Relaxed structures from a DFT study of Rh on Zr's site in HfZrO4 (P21)

They can include metastable forms and reference structures, such as a clean host or a free molecule. Learned potentials proposed many of the starting structures, and made any amorphous part.

A periodic cell (Hf16O64RhZr15, charge +3, net moment 2 μB), relaxed in HSE06 with forces of up to 0.12 eV/Å left:
96
Lattice="-0.0046 0 10.5321 10.0993 0 5.2652 -0.0023 10.1551 5.266" pbc="T T T"
O 2.116 0.881 1.951
Rh 1.073 2.449 2.397
O 2.622 3.181 3.333
O 0.205 1.321 3.805
O 0.168 6.335 3.845
O 5.242 1.261 3.862
O 0.242 3.769 3.938
O 2.852 5.827 4.519
O 2.897 0.696 4.564
O 7.938 0.723 4.56
Hf 3.912 2.466 5.179
Hf 1.189 5.093 5.415
O 2.213 3.288 5.91
O 7.252 3.293 5.98
O 2.24 8.461 6.011
O 4.884 1.258 6.503
O 9.917 1.329 6.527
O 4.863 6.347 6.471
O 4.874 3.792 6.704
O 2.185 5.823 7.144
O 7.232 0.727 7.195
O 2.2 0.757 7.183
O 7.207 5.803 7.17
Zr 1.162 2.544 7.716
Zr 1.196 7.642 7.702
Zr 6.24 2.552 7.757
Zr 6.172 7.57 7.803
Zr 8.905 0.001 8.069
Zr 3.85 5.07 8.066
Zr 8.891 5.085 8.064
Zr 3.885 10.137 8.09
O 7.904 8.34 8.535
O 2.812 3.287 8.65
O 7.919 3.289 8.625
O 2.887 8.34 8.61
O 0.179 1.282 9.107
O 5.222 1.283 9.149
O 5.21 6.337 9.137
O 0.206 6.356 9.098
O 0.146 3.823 9.325
O 5.208 3.805 9.338
O 0.229 8.916 9.294
O 5.222 8.887 9.344
O 2.851 0.741 9.84
O 7.927 0.753 9.819
O 2.859 5.805 9.827
O 7.898 5.818 9.8
Hf 8.918 2.541 10.347
Hf 3.845 2.537 10.373
Hf 3.858 7.616 10.383
Hf 8.933 7.612 10.351
Hf 1.153 0.014 10.672
Hf 6.187 0.093 10.691
Hf 1.214 5.042 10.71
Hf 6.228 5.058 10.703
Hf 6.247 10.138 10.718
Hf 1.21 10.152 10.704
O 7.212 3.252 11.238
O 7.259 8.351 11.237
O 2.145 3.241 11.345
O 2.185 8.368 11.259
O 9.926 1.26 11.714
O 9.92 6.372 11.722
O 4.822 1.28 11.766
O 4.866 6.352 11.753
O 9.916 3.817 11.892
O 9.919 8.92 11.922
O 4.818 3.808 11.975
O 4.885 8.883 11.974
O 7.219 0.714 12.441
O 2.2 5.836 12.433
O 7.224 5.798 12.441
Zr 6.205 2.547 13.003
Zr 1.195 7.603 13.006
Zr 6.256 7.619 13.001
Zr 8.922 0.004 13.304
Zr 8.912 5.09 13.318
Zr 3.898 5.176 13.301
Zr 3.862 10.146 13.346
O 7.878 3.286 13.877
O 2.881 8.341 13.891
O 7.934 8.337 13.925
O 5.243 6.363 14.387
O 5.089 3.8 14.59
O 0.181 8.89 14.573
O 5.269 8.887 14.641
O 7.9 5.837 15.076
Hf 8.884 2.535 15.585
Hf 3.881 7.628 15.647
Hf 9.062 7.565 15.571
Hf 6.218 5.066 15.961
O 7.312 8.381 16.513
O 9.919 6.269 16.991
O 9.973 3.729 17.244
O 9.892 8.848 17.179
O 4.928 8.891 17.228

A periodic cell (Hf16O64RhZr15, charge +3, net moment 2 μB), relaxed in DD-RSH-CAM:
96
Lattice="-0.0046 0 10.5321 10.0993 0 5.2652 -0.0023 10.1551 5.266" pbc="T T T"
O 2.12 0.94 1.929
Rh 1.037 2.426 2.401
O 2.591 3.187 3.357
O 0.195 1.327 3.747
O 5.216 1.269 3.834
O 0.154 6.321 3.841
O 0.229 3.757 3.976
O 7.918 0.74 4.545
O 2.882 0.717 4.554
Hf 3.904 2.453 5.19
Hf 1.192 5.085 5.437
O 2.24 3.322 5.949
O 7.276 3.316 5.989
O 2.254 8.482 6.04
O 4.878 6.327 6.449
O 4.915 1.244 6.476
O 9.93 1.325 6.497
O 4.897 3.777 6.718
O 2.209 5.862 7.138
O 2.244 0.783 7.166
O 7.261 0.752 7.167
O 7.241 5.813 7.158
Zr 1.187 2.516 7.718
Zr 6.276 2.536 7.732
Zr 1.185 7.635 7.732
Zr 6.247 7.589 7.743
Zr 3.862 5.07 8.056
Zr 8.9 5.067 8.074
Zr 3.881 10.131 8.087
O 7.927 3.294 8.634
O 2.835 8.395 8.646
O 7.903 8.362 8.636
O 2.812 3.306 8.701
O 0.154 1.266 9.069
O 5.226 1.266 9.104
O 5.203 6.339 9.104
O 0.167 6.364 9.103
O 5.244 3.8 9.319
O 5.206 8.894 9.338
O 0.153 3.815 9.376
O 0.159 8.919 9.353
O 2.828 0.781 9.822
O 7.929 0.76 9.811
O 7.889 5.823 9.791
O 2.827 5.851 9.789
Hf 3.979 2.469 10.3
Hf 8.911 2.523 10.364
Hf 3.872 7.608 10.362
Hf 8.919 7.604 10.362
Hf 1.143 5.167 10.639
Hf 6.235 5.071 10.682
Hf 1.232 10.101 10.714
Hf 6.255 10.117 10.702
O 7.211 3.288 11.247
O 2.223 8.353 11.29
O 7.266 8.366 11.266
O 2.167 3.259 11.375
O 4.881 1.233 11.726
O 9.97 1.249 11.673
O 4.874 6.337 11.739
O 9.932 6.361 11.731
O 9.933 3.803 11.935
O 4.736 3.765 11.955
O 4.899 8.871 11.977
O 9.944 8.915 11.955
O 7.259 0.774 12.443
O 2.195 5.779 12.395
O 7.232 5.816 12.425
Zr 6.204 2.522 12.984
Zr 1.196 7.579 13.028
Zr 6.257 7.618 13.009
Zr 8.891 5.083 13.323
Zr 3.904 5.182 13.307
Zr 3.872 10.111 13.336
Zr 8.891 10.135 13.326
O 7.854 3.308 13.888
O 2.847 8.361 13.913
O 7.903 8.374 13.905
O 5.224 6.365 14.369
O 5.063 3.81 14.592
O 0.179 8.873 14.614
O 5.212 8.888 14.633
O 2.821 5.845 15.02
O 7.876 5.85 15.054
Hf 8.862 2.513 15.571
Hf 8.906 7.616 15.636
Hf 3.874 7.62 15.662
Hf 1.16 10.14 15.929
Hf 6.219 5.062 15.958
Hf 6.261 10.119 15.986
O 7.282 8.392 16.551
O 9.897 6.298 16.982
O 10.011 3.726 17.254
O 9.963 8.848 17.253
O 4.903 8.867 17.256
Zr 8.909 10.117 18.563

A periodic cell (Hf16O64RhZr15, charge +3, atomic moments summing to 1.7 μB), relaxed in HSE06 with forces of up to 0.12 eV/Å left:
96
Lattice="-0.0046 0 10.5321 10.0993 0 5.2652 -0.0023 10.1551 5.266" pbc="T T T"
O 2.12 0.903 1.939
Rh 1.07 2.449 2.403
O 2.611 3.165 3.368
O 0.209 1.343 3.773
O 5.233 1.266 3.852
O 0.159 6.327 3.861
O 0.226 3.774 3.977
O 2.821 5.851 4.507
O 2.887 0.701 4.566
O 7.925 0.739 4.564
Hf 3.916 2.453 5.172
Hf 1.184 5.096 5.434
O 2.239 3.313 5.914
O 7.271 3.313 5.97
O 2.252 8.475 6.025
O 4.897 1.248 6.477
O 9.931 1.335 6.5
O 4.857 6.334 6.453
O 4.881 3.782 6.694
O 2.181 5.828 7.146
O 7.239 0.733 7.174
O 2.216 0.759 7.175
O 7.208 5.792 7.161
Zr 1.179 2.522 7.712
Zr 6.265 2.546 7.729
Zr 1.183 7.639 7.729
Zr 6.245 7.598 7.738
Zr 3.863 5.08 8.059
Zr 8.892 5.079 8.077
Zr 3.89 10.131 8.086
O 7.94 3.274 8.626
O 7.93 8.338 8.626
O 2.863 8.365 8.636
O 2.83 3.282 8.688
O 0.167 1.271 9.091
O 5.233 1.272 9.128
O 5.212 6.344 9.126
O 0.176 6.367 9.123
O 5.25 3.804 9.32
O 0.179 8.924 9.347
O 5.23 8.893 9.334
O 0.17 3.814 9.369
O 2.829 0.776 9.838
O 7.931 0.757 9.824
O 2.83 5.84 9.807
O 7.885 5.821 9.809
Hf 3.973 2.477 10.303
Hf 8.911 2.535 10.358
Hf 3.878 7.617 10.359
Hf 8.925 7.615 10.36
Hf 6.225 5.081 10.688
Hf 1.139 5.165 10.653
Hf 1.228 10.108 10.72
Hf 6.251 10.123 10.708
O 7.209 3.287 11.234
O 2.22 8.35 11.275
O 7.265 8.362 11.252
O 2.166 3.259 11.377
O 4.868 1.241 11.733
O 9.951 1.253 11.674
O 4.853 6.341 11.742
O 9.913 6.366 11.734
O 4.736 3.772 11.937
O 9.925 3.808 11.909
O 9.935 8.922 11.934
O 4.89 8.877 11.956
O 7.237 0.751 12.45
O 2.168 5.766 12.407
O 7.206 5.791 12.433
Zr 6.209 2.533 12.98
Zr 1.192 7.59 13.024
Zr 6.251 7.622 13.007
Zr 8.896 5.095 13.326
Zr 3.892 5.18 13.317
Zr 3.874 10.124 13.338
Zr 8.899 10.149 13.331
O 7.886 3.286 13.879
O 2.871 8.342 13.904
O 7.93 8.352 13.893
O 5.229 6.364 14.39
O 5.08 3.806 14.584
O 0.196 8.879 14.609
O 5.231 8.892 14.625
O 7.875 5.844 15.068
Hf 8.87 2.522 15.572
Hf 8.915 7.622 15.629
Hf 3.883 7.631 15.653
Hf 1.158 10.144 15.935
Hf 6.208 5.071 15.961
Hf 6.255 10.131 15.988
O 7.281 8.389 16.531
O 9.877 6.304 16.988
O 9.996 3.748 17.239
O 4.898 8.872 17.229
O 9.952 8.853 17.23
Zr 8.913 10.126 18.567

A periodic cell (Hf16O64RhZr15, charge +2, atomic moments summing to 2.7 μB), relaxed in HSE06 with forces of up to 0.18 eV/Å left:
96
Lattice="-0.0046 0 10.5321 10.0993 0 5.2652 -0.0023 10.1551 5.266" pbc="T T T"
O 2.184 0.742 1.93
Rh 1.221 2.337 2.171
O 2.492 3.131 3.232
O 0.19 1.47 3.636
O 5.258 1.262 3.871
O 0.172 6.396 3.868
O 2.876 0.729 4.53
O 7.914 0.734 4.531
O 2.826 5.819 4.523
Hf 3.88 2.462 5.187
Hf 1.155 5.104 5.469
O 2.219 3.305 5.923
O 7.275 3.311 5.982
O 2.233 8.395 5.989
O 10.018 1.297 6.358
O 4.863 6.323 6.448
O 4.887 1.251 6.471
O 4.88 3.784 6.701
O 7.27 0.769 7.142
O 2.233 0.748 7.161
O 2.177 5.841 7.199
O 7.205 5.772 7.175
Zr 1.193 2.525 7.735
Zr 1.181 7.638 7.737
Zr 6.277 7.56 7.739
Zr 6.247 2.557 7.752
Zr 8.921 0.031 8.051
Zr 3.852 5.08 8.069
Zr 8.931 5.063 8.141
Zr 3.978 10.097 8.105
O 2.856 3.277 8.639
O 7.888 3.284 8.64
O 2.88 8.354 8.63
O 7.925 8.368 8.619
O 0.148 1.261 9.027
O 5.235 1.263 9.129
O 5.193 6.346 9.122
O 0.185 6.376 9.145
O 5.232 3.809 9.347
O 0.204 8.969 9.322
O 0.103 3.819 9.438
O 5.242 8.88 9.355
O 10.058 3.986 9.579
O 2.845 0.745 9.827
O 7.933 0.747 9.796
O 2.831 5.81 9.848
O 7.833 5.906 9.806
Hf 3.918 2.507 10.328
Hf 8.898 2.569 10.389
Hf 3.87 7.593 10.364
Hf 8.92 7.627 10.358
Hf 1.154 5.077 10.719
Hf 6.22 5.091 10.697
Hf 1.245 10.124 10.713
Hf 6.257 10.131 10.715
O 2.128 3.161 11.187
O 7.22 3.323 11.258
O 2.229 8.371 11.259
O 7.273 8.383 11.264
O 9.972 1.26 11.625
O 4.851 1.24 11.739
O 4.855 6.345 11.748
O 9.888 6.373 11.752
O 9.946 8.927 11.919
O 4.765 3.783 11.954
O 4.904 8.876 11.966
O 9.943 3.8 12.081
O 7.238 0.785 12.417
O 2.175 5.796 12.432
O 7.206 5.802 12.447
Zr 6.191 2.552 12.983
Zr 1.185 7.596 13.004
Zr 6.273 7.62 13.02
Zr 3.879 5.169 13.31
Zr 3.889 10.121 13.337
Zr 8.902 5.102 13.361
O 7.834 3.305 13.912
O 2.869 8.342 13.902
O 7.955 8.37 13.889
O 5.224 6.349 14.384
O 5.029 3.792 14.596
O 0.18 8.888 14.564
O 5.242 8.877 14.627
O 7.86 5.874 15.088
Hf 8.847 2.504 15.564
Hf 3.882 7.596 15.642
Hf 8.939 7.628 15.629
Hf 1.179 10.079 15.855
Hf 6.214 5.06 15.972
Hf 6.261 10.134 15.972
O 7.299 8.397 16.531
O 9.889 6.305 17
O 4.92 8.854 17.231
O 9.952 8.863 17.198
O 10.08 3.76 17.414
Zr 8.901 10.137 18.526

A periodic cell (Hf16O64RhZr15, charge +1, atomic moments summing to 1.8 μB), relaxed in HSE06 with forces of up to 0.14 eV/Å left:
96
Lattice="-0.0046 0 10.5321 10.0993 0 5.2652 -0.0023 10.1551 5.266" pbc="T T T"
O 2.175 0.642 1.93
Rh 1.251 2.357 2.196
O 2.523 3.122 3.227
O 0.216 1.413 3.73
O 5.244 1.265 3.854
O 0.173 6.4 3.856
O 7.917 0.751 4.547
O 2.833 5.806 4.528
O 2.892 0.723 4.558
Hf 3.872 2.465 5.172
Hf 1.213 0.007 5.418
Hf 1.155 5.101 5.464
O 2.213 3.3 5.933
O 7.266 3.312 5.979
O 2.221 8.369 5.973
O 10.01 1.306 6.403
O 4.86 6.329 6.448
O 4.888 1.256 6.463
O 4.879 3.79 6.703
O 2.211 0.747 7.158
O 7.271 0.759 7.151
O 2.17 5.827 7.202
O 7.205 5.78 7.178
Zr 1.19 2.533 7.742
Zr 6.247 2.55 7.747
Zr 1.177 7.637 7.734
Zr 6.265 7.577 7.742
Zr 8.951 0.048 8.065
Zr 3.851 5.08 8.073
Zr 8.934 5.061 8.126
Zr 3.921 10.111 8.083
O 2.865 3.271 8.633
O 7.889 3.276 8.635
O 2.886 8.321 8.621
O 7.927 8.377 8.617
O 0.161 1.277 9.069
O 5.235 1.261 9.115
O 5.196 6.346 9.121
O 0.176 6.371 9.136
O 0.198 8.941 9.325
O 0.12 3.825 9.415
O 5.232 3.807 9.351
O 5.238 8.88 9.352
O 10.065 3.983 9.56
O 2.858 0.73 9.802
O 7.929 0.744 9.805
O 7.838 5.904 9.809
O 2.835 5.8 9.852
Hf 3.912 2.501 10.332
Hf 8.914 2.563 10.379
Hf 3.865 7.602 10.364
Hf 8.928 7.634 10.353
Hf 1.152 5.075 10.726
Hf 6.225 5.089 10.697
Hf 6.254 10.135 10.705
O 2.135 3.155 11.18
O 2.217 8.383 11.243
O 7.231 3.322 11.259
O 7.267 8.379 11.252
O 4.867 1.248 11.722
O 9.95 1.271 11.669
O 4.854 6.345 11.744
O 9.89 6.37 11.742
O 9.93 8.921 11.92
O 4.783 3.786 11.958
O 4.901 8.879 11.958
O 9.946 3.806 12.067
O 7.237 0.768 12.428
O 2.173 5.8 12.436
O 7.205 5.804 12.45
Zr 6.204 2.546 12.986
Zr 1.18 7.618 12.993
Zr 6.272 7.628 13.012
Zr 8.917 0.001 13.289
Zr 3.877 5.16 13.306
Zr 3.874 10.127 13.325
Zr 8.901 5.098 13.356
O 7.85 3.299 13.917
O 2.881 8.327 13.884
O 7.951 8.37 13.886
O 5.224 6.349 14.379
O 5.041 3.796 14.6
O 0.191 8.903 14.573
O 5.241 8.878 14.619
O 7.862 5.865 15.09
Hf 8.88 2.527 15.602
Hf 3.881 7.598 15.632
Hf 8.932 7.629 15.625
Hf 1.198 10.112 15.908
Hf 6.21 5.062 15.975
Hf 6.255 10.135 15.969
O 7.281 8.384 16.523
O 9.893 6.324 16.996
O 4.905 8.861 17.224
O 9.938 8.882 17.195
O 10.038 3.78 17.359

A periodic cell (Hf16O64RhZr15, atomic moments summing to 1 μB), relaxed in HSE06 with forces of up to 0.31 eV/Å left:
96
Lattice="-0.0046 0 10.5321 10.0993 0 5.2652 -0.0023 10.1551 5.266" pbc="T T T"
O 2.183 0.694 1.914
Rh 1.257 2.38 2.257
O 2.735 3.199 3.289
O 5.245 1.254 3.842
O 0.226 1.369 3.778
O 0.167 6.392 3.847
O 0.002 3.95 4.249
O 2.824 5.817 4.546
O 2.876 0.711 4.553
O 7.915 0.755 4.562
Hf 3.819 2.503 5.079
Hf 1.19 0.014 5.419
Hf 1.154 5.083 5.453
O 2.202 3.299 5.981
O 7.273 3.313 5.979
O 2.221 8.382 5.976
O 4.863 1.27 6.445
O 4.861 6.342 6.446
O 9.984 1.292 6.452
O 4.872 3.807 6.685
O 2.186 0.735 7.169
O 7.248 0.747 7.162
O 2.169 5.824 7.197
O 7.209 5.784 7.179
Zr 1.19 2.54 7.746
Zr 6.227 2.549 7.724
Zr 1.179 7.629 7.73
Zr 6.257 7.583 7.735
Zr 8.942 0.04 8.069
Zr 3.853 5.077 8.066
Zr 8.933 5.051 8.108
Zr 3.913 10.125 8.079
O 2.867 3.271 8.639
O 7.888 3.26 8.624
O 2.881 8.327 8.614
O 7.922 8.373 8.615
O 0.168 1.279 9.102
O 5.234 1.26 9.109
O 5.196 6.344 9.108
O 0.169 6.366 9.124
O 5.231 3.807 9.34
O 0.187 8.925 9.327
O 5.232 8.879 9.349
O 0.148 3.82 9.4
O 7.926 0.734 9.812
O 2.847 0.752 9.81
O 2.833 5.807 9.842
O 7.849 5.888 9.805
Hf 3.902 2.52 10.352
Hf 8.926 2.555 10.365
Hf 3.864 7.599 10.364
Hf 8.917 7.625 10.353
Hf 1.171 5.059 10.74
Hf 6.222 5.08 10.701
Hf 6.232 10.148 10.708
O 2.212 3.248 11.239
O 2.206 8.381 11.235
O 7.255 8.374 11.248
O 7.258 3.313 11.255
O 4.871 1.253 11.719
O 9.931 1.274 11.699
O 4.855 6.336 11.724
O 9.897 6.363 11.732
O 4.865 3.797 11.944
O 9.93 8.911 11.93
O 9.941 3.808 12.047
O 4.886 8.881 11.956
O 7.236 0.747 12.43
O 2.172 5.833 12.438
O 7.217 5.801 12.445
Zr 6.226 2.542 12.992
Zr 1.174 7.625 12.988
Zr 6.243 7.605 13.005
Zr 8.916 0.006 13.312
Zr 3.818 5.051 13.314
Zr 3.868 10.146 13.321
Zr 8.907 5.089 13.351
O 7.887 3.279 13.911
O 2.863 8.349 13.885
O 7.933 8.354 13.881
O 5.195 6.327 14.365
O 5.139 3.788 14.602
O 0.181 8.904 14.587
O 5.232 8.874 14.61
O 7.864 5.853 15.084
Hf 8.907 2.535 15.627
Hf 3.871 7.593 15.614
Hf 8.926 7.619 15.618
Hf 1.185 10.125 15.924
Hf 6.204 5.065 15.967
Hf 6.243 10.134 15.964
O 7.268 8.37 16.513
O 9.89 6.321 16.991
O 4.899 8.872 17.221
O 9.926 8.886 17.199
O 10.017 3.77 17.315

A periodic cell (Hf16O64RhZr15, charge -1), relaxed in HSE06 with forces of up to 0.14 eV/Å left:
96
Lattice="-0.0046 0 10.5321 10.0993 0 5.2652 -0.0023 10.1551 5.266" pbc="T T T"
O 2.182 0.546 1.952
Rh 1.255 2.307 2.201
O 2.819 3.215 3.304
O 5.25 1.26 3.848
O 0.209 1.356 3.786
O 0.171 6.398 3.844
O 2.882 0.71 4.567
O 7.911 0.764 4.567
O 2.83 5.818 4.558
Hf 3.816 2.525 5.045
Hf 1.178 0.032 5.409
Hf 6.234 0.003 5.445
Hf 1.155 5.084 5.455
O 2.19 3.292 5.974
O 7.256 3.304 5.973
O 2.201 8.332 5.952
O 4.859 1.274 6.45
O 9.95 1.269 6.437
O 4.861 6.347 6.449
O 4.869 3.82 6.679
O 2.174 0.724 7.177
O 7.239 0.742 7.17
O 2.16 5.807 7.208
O 7.211 5.79 7.181
Zr 1.192 2.545 7.748
Zr 6.219 2.552 7.718
Zr 1.186 7.632 7.726
Zr 6.257 7.586 7.739
Zr 3.87 0.002 8.056
Zr 8.947 0.043 8.069
Zr 3.851 5.08 8.068
Zr 8.945 5.051 8.087
Zr 3.912 10.122 8.085
O 2.889 3.255 8.616
O 7.882 3.258 8.621
O 2.898 8.289 8.612
O 7.922 8.382 8.614
O 0.171 1.292 9.109
O 5.233 1.265 9.114
O 5.197 6.344 9.105
O 0.17 6.371 9.124
O 5.234 3.811 9.338
O 0.191 8.921 9.327
O 0.167 3.828 9.378
O 5.237 8.873 9.361
O 10.077 3.97 9.529
O 7.915 0.726 9.814
O 2.852 0.75 9.822
O 7.844 5.902 9.81
O 2.837 5.79 9.851
Hf 3.896 2.531 10.36
Hf 8.924 2.548 10.355
Hf 3.862 7.591 10.37
Hf 8.919 7.63 10.352
Hf 6.224 5.084 10.7
Hf 1.156 5.053 10.757
O 2.205 3.246 11.209
O 2.2 8.385 11.227
O 7.254 8.378 11.249
O 7.264 3.315 11.255
O 4.865 1.259 11.726
O 9.925 1.287 11.707
O 4.87 6.343 11.716
O 9.894 6.359 11.73
O 4.878 3.802 11.937
O 9.924 8.898 11.933
O 9.945 3.815 12.046
O 4.882 8.886 11.961
O 7.232 0.745 12.434
O 2.17 5.84 12.444
O 7.221 5.8 12.45
Zr 6.232 2.549 12.997
Zr 1.169 7.641 12.985
Zr 6.236 7.603 13.004
Zr 8.918 0.024 13.329
Zr 3.791 5.007 13.333
Zr 8.916 5.092 13.35
O 7.906 3.277 13.906
O 7.931 8.348 13.879
O 2.869 8.353 13.877
O 5.194 6.328 14.367
O 5.195 3.794 14.601
O 0.183 8.914 14.589
O 5.234 8.878 14.609
O 7.875 5.85 15.092
Hf 8.929 2.563 15.646
Hf 3.872 7.59 15.608
Hf 8.927 7.629 15.616
Hf 6.207 5.071 15.967
Hf 1.195 10.13 15.95
Hf 6.234 10.141 15.968
O 7.262 8.369 16.511
O 9.901 6.367 16.994
O 4.898 8.873 17.221
O 9.922 8.911 17.198
O 9.943 3.827 17.265

A periodic cell (Hf16O64RhZr15, charge -2, atomic moments summing to 1 μB), relaxed in HSE06 with forces of up to 0.26 eV/Å left:
96
Lattice="-0.0046 0 10.5321 10.0993 0 5.2652 -0.0023 10.1551 5.266" pbc="T T T"
O 2.122 0.176 1.971
Rh 1.365 2.302 2.316
O 2.908 3.215 3.35
O 0.18 6.41 3.842
O 0.23 1.331 3.889
O 5.263 1.278 3.879
O 0.013 3.969 4.207
O 2.898 0.697 4.586
O 7.913 0.745 4.574
O 2.85 5.786 4.556
Hf 3.851 2.534 5.068
Hf 1.167 0.056 5.425
Hf 1.153 5.101 5.444
Hf 6.234 0.009 5.453
O 7.189 3.248 5.947
O 2.129 8.19 5.865
O 2.184 3.282 5.971
O 4.865 6.34 6.447
O 4.856 1.266 6.481
O 9.953 1.3 6.475
O 4.857 3.818 6.686
O 2.163 0.722 7.199
O 7.237 0.727 7.186
O 2.149 5.78 7.214
O 7.213 5.787 7.177
Zr 6.22 2.544 7.724
Zr 1.181 2.568 7.742
Zr 6.248 7.591 7.729
Zr 1.204 7.672 7.694
Zr 3.867 0.007 8.074
Zr 8.981 0.08 8.074
Zr 3.844 5.083 8.082
Zr 8.957 5.055 8.059
Zr 3.891 10.1 8.105
O 2.901 3.236 8.615
O 7.899 3.255 8.605
O 2.945 8.199 8.602
O 7.923 8.371 8.6
O 0.164 1.311 9.13
O 5.228 1.266 9.136
O 5.216 6.342 9.107
O 0.172 6.393 9.114
O 0.219 3.836 9.302
O 5.234 3.811 9.35
O 0.204 8.929 9.313
O 5.238 8.878 9.357
O 7.911 0.743 9.822
O 7.857 5.888 9.807
O 2.84 0.755 9.864
O 2.852 5.779 9.855
Hf 8.915 7.632 10.345
Hf 3.868 2.551 10.386
Hf 8.942 2.567 10.353
Hf 3.864 7.582 10.377
Hf 6.224 0 10.706
Hf 1.137 5.073 10.75
Hf 6.235 5.079 10.7
O 2.223 3.329 11.241
O 2.199 8.387 11.215
O 7.231 8.357 11.229
O 7.265 3.305 11.253
O 9.906 1.311 11.748
O 4.877 6.336 11.714
O 9.892 6.367 11.727
O 4.83 1.258 11.753
O 4.897 3.8 11.949
O 9.871 8.9 11.908
O 9.931 3.831 11.995
O 4.879 8.888 11.967
O 7.21 0.738 12.445
O 7.229 5.805 12.449
O 2.161 5.848 12.453
Zr 6.234 2.55 13.016
Zr 6.243 7.614 13.004
Zr 1.165 7.666 12.974
Zr 8.914 0.043 13.342
Zr 3.797 5.009 13.329
Zr 8.937 5.11 13.336
O 7.923 3.288 13.902
O 2.884 8.352 13.862
O 7.935 8.365 13.87
O 5.197 6.337 14.359
O 5.227 3.812 14.605
O 0.173 8.926 14.573
O 5.237 8.887 14.609
O 7.882 5.862 15.087
Hf 8.95 2.591 15.649
Hf 3.873 7.577 15.597
Hf 8.932 7.651 15.602
Hf 6.221 5.065 15.966
Hf 1.161 10.136 15.975
O 7.255 8.375 16.503
O 9.725 3.954 17.042
O 9.925 6.437 16.998
O 4.877 8.864 17.206
O 9.918 8.949 17.187

A periodic cell (Hf16O64RhZr15, charge -3), relaxed in HSE06:
96
Lattice="-0.0046 0 10.5321 10.0993 0 5.2652 -0.0023 10.1551 5.266" pbc="T T T"
O 2.142 0.271 1.938
O 3.005 3.258 3.384
O 0.22 6.4 3.84
O 5.239 1.271 3.879
O 0.094 1.232 3.982
O 0.107 3.87 4.173
O 7.851 0.728 4.531
O 2.855 5.81 4.53
O 2.866 0.742 4.586
Hf 3.877 2.531 5.082
Hf 1.134 0.088 5.403
Hf 1.181 5.099 5.435
O 2.141 8.182 5.892
O 7.199 3.231 5.95
O 2.203 3.292 5.969
O 9.8 1.164 6.395
O 4.872 6.33 6.435
O 4.845 1.256 6.483
O 4.877 3.802 6.686
O 7.202 0.71 7.195
O 2.144 0.754 7.196
O 2.163 5.763 7.189
O 7.242 5.793 7.174
Zr 6.246 2.52 7.729
Zr 1.18 2.572 7.748
Zr 1.208 7.643 7.711
Zr 6.233 7.595 7.739
Zr 3.839 0.025 8.077
Zr 8.995 0.073 8.056
Zr 3.865 5.072 8.064
Zr 8.981 5.067 8.068
Zr 3.824 10.115 8.108
O 2.905 3.246 8.615
O 7.913 3.276 8.612
O 2.926 8.221 8.622
O 7.921 8.337 8.604
O 0.151 1.306 9.118
O 5.194 1.273 9.132
O 5.229 6.321 9.085
O 0.165 6.372 9.113
O 0.235 3.829 9.316
O 5.243 3.804 9.348
O 0.208 8.889 9.315
O 5.215 8.854 9.39
O 7.816 0.768 9.81
O 2.841 5.799 9.787
O 7.909 5.854 9.812
O 2.812 0.792 9.852
Hf 8.927 2.508 10.347
Hf 3.877 2.546 10.381
Hf 3.814 7.556 10.423
Hf 8.937 7.628 10.354
Hf 1.177 5.083 10.75
Hf 6.268 5.063 10.692
Hf 6.205 10.14 10.72
Hf 1.15 0.006 10.765
O 2.276 3.409 11.24
O 7.258 8.363 11.233
O 2.197 8.494 11.206
O 7.261 3.28 11.258
O 4.83 1.269 11.748
O 9.911 6.342 11.718
O 4.976 6.352 11.664
O 9.871 1.311 11.792
O 9.898 8.842 11.939
O 4.909 3.816 11.95
O 9.938 3.829 11.968
O 4.869 8.875 11.996
O 2.391 6.149 12.278
O 7.19 0.714 12.449
O 7.263 5.795 12.451
Zr 6.23 2.547 13.024
Rh 1.241 3.497 12.989
Zr 6.25 7.608 12.999
Zr 1.186 7.705 12.956
Zr 8.898 0.033 13.349
Zr 3.782 5.029 13.312
Zr 8.945 5.081 13.336
O 7.944 3.262 13.884
O 7.934 8.345 13.885
O 2.861 8.406 13.9
O 5.202 6.348 14.349
O 5.281 3.812 14.604
O 0.153 8.931 14.593
O 5.227 8.891 14.616
O 7.894 5.839 15.095
Hf 8.944 2.519 15.644
Hf 3.872 7.592 15.604
Hf 8.925 7.639 15.601
Hf 6.24 5.054 15.969
Hf 6.196 10.15 15.982
O 7.244 8.363 16.501
O 9.711 3.863 17.046
O 9.958 6.406 17.013
O 4.858 8.858 17.222
O 9.895 8.938 17.178
